{"compound": "CsVF₄", "space_group": "P4/mmm, tetragonal", "method": "HSE", "maximum atomic magnetic moment μ_max [Bohr magnetons]": 1.51, "saturation magnetisation μ_0M_s [T]": 0.00, "energy change from FM to the most stable non-FM ordering [meV per magnetic atom]": -10}